Computed values

We ran PBE0-D3(BJ)//ωB97X-D3(BJ) on the gas-phase dissociative ionization e⁻ + GeH2(NCMe) → GeH2⁺ (as loosely held pieces) + MeCN + 2 e⁻ (NCMe: acetonitrile) (remark: not checked against measurements) and found that its thermochemical threshold energy at 0 K is 9.56 eV.

We ran B2GP-PLYP-D3(BJ)//ωB97X-D3(BJ) on the gas-phase dissociative electron attachment e⁻ + IrMeCl3 → IrMeCl2 + Cl⁻ (remark: not checked against measurements) and found that its thermochemical threshold energy at 0 K is -1.06 eV.